Calculated properties

According to optB88-vdW//rev-vdW-DF2, the reaction PtCl(CO)* → PtCl* + CO* on Si-terminated PtSi(011) (axes b < a < c) (remark: the same calculation in rev-vdW-DF2 missed its lab check) has a forward barrier Ea,fwd, referenced to the adsorbed reactant of 1.30 eV. According to optB88-vdW//rev-vdW-DF2, dissociation of adsorbed Al(CH₃)₂Cl₂ into Al(CH₃)₂Cl* and Cl* on Al-terminated RuAl(100) (remark: the same calculation in rev-vdW-DF2 missed its lab check; the top lies below the separated reactants or products) has a forward barrier Ea,fwd, referenced to the adsorbed reactant of -0.03 eV. According to optB88-vdW//rev-vdW-DF2, the reaction CHCHCCHCHC* → CHCCHCHC* + CH* on Co(0001) (remark: the same calculation in rev-vdW-DF2 missed its lab check) has a forward barrier Ea,fwd, referenced to the adsorbed reactant of 0.92 eV. At the optB88-vdW//rev-vdW-DF2 level, Mo(NH₃)Br₄* decomposition to Mo(NH₂)Br₄* + H* over Mo/N-terminated β-Mo₂N(001) (remark: the same calculation in rev-vdW-DF2 missed its lab check) shows a forward barrier Ea,fwd, referenced to the adsorbed reactant of 1.27 eV. At the r²SCAN+rVV10//rev-vdW-DF2 level, the reaction Hacac* → acac* + H* on Cu(111) (Hacac: acetylacetone (enol), acac: acetylacetonate) (remark: the same calculation in rev-vdW-DF2 missed its lab check) shows a forward barrier Ea,fwd, referenced to the adsorbed reactant of 0.90 eV and an apparent activation barrier, referenced to the gas-phase reactant of 0.09 eV. At the rev-vdW-DF2 level, CH₃CH₂CH₂CH₂_ads → CH₃CH₂CH₂CH_ads + H_ads on silicon-terminated tetragonal WSi₂(112) (remark: this method missed its lab check; the barrier may be too low, as DFT didn't follow the whole path) shows a forward barrier Ea,fwd, referenced to the adsorbed reactant of 1.57 eV. At the rev-vdW-DF2 level, the reaction Mo((CH3)3CN)2(C2H4)Cl* → Mo((CH3)3CN)2Cl* + C2H4* on Mo(110) (remark: this method missed its lab check) shows a forward barrier Ea,fwd, referenced to the adsorbed reactant of 0.21 eV. According to r²SCAN+rVV10//rev-vdW-DF2, CHC(ads) → CH(ads) + C(ads) on mixed-terminated (Al/Ir) IrAl(110) (remark: the same calculation in rev-vdW-DF2 missed its lab check) has a forward barrier Ea,fwd, referenced to the adsorbed reactant of 2.21 eV. According to RPBE//rev-vdW-DF2, loss of one H atom from adsorbed CH₃CH₂CH₂ to the surface, forming CH₃CHCH₂* and H*, on Si-terminated TiSi₂ (C54) (111) has a forward barrier Ea,fwd, referenced to the adsorbed reactant of 1.35 eV. At the RPBE//rev-vdW-DF2 level, the reaction Ni(CO)4* → Ni(CO)3* + CO* on Al/Ni-terminated NiAl(110) precovered with 5.3 CH3 per nm² (0.94 nm² cell) (remark: the layer rearranges into a lower form than its reference; counts from the reactant's rearranged layer; the top may be too high, as its layer is in a higher form than the reactant's; the reactant is unbound in this method, so this means little) shows a forward barrier Ea,fwd, referenced to the adsorbed reactant of 1.33 eV. At the r²SCAN+rVV10//rev-vdW-DF2 level, the loss of one H atom from adsorbed CH₂CHOH to the Ir(111) surface, leaving CH₂COH* and H* (remark: the same calculation in rev-vdW-DF2 missed its lab check) shows a forward barrier Ea,fwd, referenced to the adsorbed reactant of 0.45 eV and an apparent activation barrier, referenced to the gas-phase reactant of -1.38 eV. At the optB88-vdW//rev-vdW-DF2 level, loss of one H atom from adsorbed CH₃CH(CH₂)CH₃ to the surface, forming CH₃C(CH₂)CH₃* and H*, on Al-terminated CuAl₂(001) (θ phase) (remark: the same calculation in rev-vdW-DF2 missed its lab check) shows a forward barrier Ea,fwd, referenced to the adsorbed reactant of 0.90 eV. At the r²SCAN+rVV10//rev-vdW-DF2 level, the reaction SiN(C(CH3)(NCH3))(CH3)* → Me-amd* + Si* on Sc/Si-terminated ScSi(010) (axes c < a < b) (Me-amd: N,N'-dimethylacetamidinate) (remark: the same calculation in rev-vdW-DF2 missed its lab check; the program warned about an electronic state) shows a forward barrier Ea,fwd, referenced to the adsorbed reactant of 0.11 eV. According to RPBE//rev-vdW-DF2, the reaction AlH2(EtCp)* → AlH2* + (EtCp)* on Al/Co-terminated CoAl(110) (remark: the saddle has no imaginary mode on a rigid slab; may include the slab's own magnetism) has a forward barrier Ea,fwd, referenced to the adsorbed reactant of 0.35 eV and an apparent activation barrier, referenced to the gas-phase reactant of -1.58 eV. According to RPBE//rev-vdW-DF2, the loss of one H atom from adsorbed CH₂CHCHCH to the Ru(101̄1) surface, leaving CH₂CHCHC* and H* has a forward barrier Ea,fwd, referenced to the adsorbed reactant of 0.24 eV. At the optB88-vdW//rev-vdW-DF2 level, the dissociation of adsorbed Al(C₂H₅)Cl into adsorbed Al(C₂H₅) and Cl on the Al/Sc-terminated Al₃Sc(111) surface (remark: the same calculation in rev-vdW-DF2 missed its lab check) shows a forward barrier Ea,fwd, referenced to the adsorbed reactant of 0.20 eV. According to r²SCAN+rVV10//rev-vdW-DF2, the reaction CH2CH* → CH2C* + H* on Si-terminated ZrSi2(021) (axes c < a < b) (remark: the same calculation in rev-vdW-DF2 missed its lab check) has a forward barrier Ea,fwd, referenced to the adsorbed reactant of 0.99 eV. According to r²SCAN+rVV10//rev-vdW-DF2, Al(CH₃)ClI(ads) → AlClI(ads) + CH₃(ads) on Al₃Ta(110) with Al termination (remark: the same calculation in rev-vdW-DF2 missed its lab check; the saddle has no imaginary mode on a rigid slab) has a forward barrier Ea,fwd, referenced to the adsorbed reactant of 0.75 eV and an apparent activation barrier, referenced to the gas-phase reactant of -1.48 eV. At the optB88-vdW//rev-vdW-DF2 level, O loss from CH₃O* to give CH₃* and O* on the N-terminated (101̄1) facet of epsilon-TaN (remark: the same calculation in rev-vdW-DF2 missed its lab check) shows a forward barrier Ea,fwd, referenced to the adsorbed reactant of 1.24 eV. At the optB88-vdW//rev-vdW-DF2 level, the reaction Ru(chd)(CO)3* → Ru(cyclo[CH2CHCHCHCHCH])(CO)3* + H* on Ru/Si-terminated CsCl-type RuSi(110) (chd: 1,3-cyclohexadiene) (remark: the same calculation in rev-vdW-DF2 missed its lab check; the barrier may be too low, as DFT didn't follow the whole path) shows a forward barrier Ea,fwd, referenced to the adsorbed reactant of 0.92 eV and an apparent activation barrier, referenced to the gas-phase reactant of 0.19 eV. At the rev-vdW-DF2 level, the IrSi(011) surface reaction cyclo[CH₂CH₂CH₂CH₂CH₂]* → cyclo[CH₂CH₂CH₂CH₂CH]* + H* (silicon termination, unit cell with b < a < c) (remark: this method missed its lab check) shows a forward barrier Ea,fwd, referenced to the adsorbed reactant of 0.94 eV and an apparent activation barrier, referenced to the gas-phase reactant of 0.44 eV. According to rev-vdW-DF2, the loss of one H atom from adsorbed CH₃COH to the Rh(111) surface, leaving CH₃CO* and H* (remark: this method missed its lab check) has a forward barrier Ea,fwd, referenced to the adsorbed reactant of 0.46 eV. At the rev-vdW-DF2 level, the reaction Ni(CH3CH(CH3)NCHCNCH(CH3)CH3)(iPr-dad)* → Ni(iPr-dad)* + CH3CH(CH3)NCHCNCH(CH3)CH3* on Si-terminated NiSi2(111) (iPr-dad: 1,4-diisopropyl-1,4-diazabutadiene) (remark: this method missed its lab check) shows a forward barrier Ea,fwd, referenced to the adsorbed reactant of 0.99 eV. According to RPBE//rev-vdW-DF2, the loss of one Br atom from adsorbed AlHBr₂ to the W(110) surface, leaving AlHBr* and Br* (remark: the saddle is mainly another motion than the bond's breaking; the top lies below the separated reactants or products) has a forward barrier Ea,fwd, referenced to the adsorbed reactant of -0.09 eV and an apparent activation barrier, referenced to the gas-phase reactant of -2.12 eV. According to RPBE//rev-vdW-DF2, the surface reaction cyclo[C(CH₂CH₃)(O)CHCHCHCH](a) → CH₃CH₂C(O)CHCHCHCH(a) on the Ni(111) facet has a forward barrier Ea,fwd, referenced to the adsorbed reactant of 0.73 eV. At the r²SCAN+rVV10//rev-vdW-DF2 level, the dissociation of adsorbed CH₂CHCH into adsorbed CHCHCH and H on the N/Ti-terminated TiN(100) surface (remark: the same calculation in rev-vdW-DF2 missed its lab check) shows a forward barrier Ea,fwd, referenced to the adsorbed reactant of 1.56 eV. According to optB88-vdW//rev-vdW-DF2, the reaction Co(cyclo[CCHCHCHCH])(Cp)* → Co(Cp)* + cyclo[CCHCHCHCH]* on Co/Si-terminated CoSi(100) (remark: the same calculation in rev-vdW-DF2 missed its lab check) has a forward barrier Ea,fwd, referenced to the adsorbed reactant of 0.73 eV. According to rev-vdW-DF2, CNH₂* dissociation into NH₂* and C* on the Si-terminated NbSi₂(101̄2) surface (remark: this method missed its lab check; the surface itself rearranges) has a forward barrier Ea,fwd, referenced to the adsorbed reactant of 1.15 eV. At the RPBE//rev-vdW-DF2 level, decomposition of surface-bound cyclo[CH(SiH₂)CHCHCHCH] to surface cyclopentadienyl and surface SiH₂ on CoSi₂(111) terminated by Si shows a forward barrier Ea,fwd, referenced to the adsorbed reactant of 0.34 eV. At the r²SCAN+rVV10//rev-vdW-DF2 level, dissociation of adsorbed SiH₂Br into SiH₂* and Br* on Si-terminated TaSi₂(101̄2) (remark: the same calculation in rev-vdW-DF2 missed its lab check) shows a forward barrier Ea,fwd, referenced to the adsorbed reactant of 0.24 eV. At the r²SCAN+rVV10//rev-vdW-DF2 level, dissociation of adsorbed CH₃N into CH₂N* and H* on Si-terminated Mo₅Si₃(110) (remark: the same calculation in rev-vdW-DF2 missed its lab check) shows a forward barrier Ea,fwd, referenced to the adsorbed reactant of 1.09 eV. At the rev-vdW-DF2 level, the dissociation of adsorbed CH₂NH into adsorbed CH₂N and H on the Hf/N-terminated HfN(100) surface (remark: this method missed its lab check; the program warned about an electronic state) shows a forward barrier Ea,fwd, referenced to the adsorbed reactant of 1.52 eV and an apparent activation barrier, referenced to the gas-phase reactant of -0.46 eV.